First-principles data

reaction Rh(EtCp)(cod)* → Rh(EtCp)* + cod* on Rh(211) precovered with 7.9 O per nm², 1.78 nm² cell, cod: 1,5-cyclooctadiene
functional: rev-vdW-DF2
remark: the layer rearranges into a higher form than its reference, and a lower one may exist; DFT didn't follow the whole path
r(Rh···C) of the scissile bond in the transition structure: 2.92 Å
magnitude of the imaginary vibrational wavenumber at the saddle point, slab kept rigid: 45 1/cm
net Bader charge of the adsorbate at the transition state: 0.40 e
zero-point energy correction to the forward activation energy: -0.09 eV